Simulation summary

Pd8PtBi2 (Immm) by r2SCAN -> D(E_F) 0.67 per eV per atom
Sc20O19 (I4/m) by r2SCAN -> D(E_F) 0.41 per eV per atom